Calculated properties

Al9CuRh2 [P-3m1, no. 164]
functional: r²SCAN
calculated energy band gap: 0.0 eV

AlNbO4 [I-4m2], +2% biaxial strain in the (001) plane
functional: M08-HX
calculated energy band gap: 6.2 eV

Mo2NbSe2Te4 [P3m1, no. 156], biaxially strained by -1.5% in the (0001) plane
functional: LDA
average DOS within approximately ±0.2 eV of the Fermi level: 0.476 states/eV per atom

Zn4AuNi3Sr2 [Amm2, no. 38]
functional: AM05
cell volume per atom: 18 Å³ per atom

SnPdZr [P63mc, no. 186]
functional: MS1
average DOS within approximately ±0.2 eV of the Fermi level: 0.263 states/eV per atom
relative energy E_rel (reference: F-43m structure): 71.11 meV atom⁻¹

Al2RuTi [Fm-3m, no. 225], at the lattice parameters of TiAgAl2
functional: r²SCAN
average DOS within approximately ±0.2 eV of the Fermi level: 1.081 states/eV per atom
avg. Fermi velocity v_F: 2.491 10⁵ m/s
DOS spin polarization near E_F: 74.89 %
largest single-site spin moment (m_max): 0.657 Bohr magnetons

IrKCs2O6 [Fm-3m, no. 225]
functional: r²SCAN
lowest zone-center optical phonon frequency (negative if imaginary): 67.22 cm⁻¹

HfTi2AlB [P4/mmm]
functional: BEEF-vdW
lowest zone-center optical phonon frequency (negative if imaginary): 157.5 cm⁻¹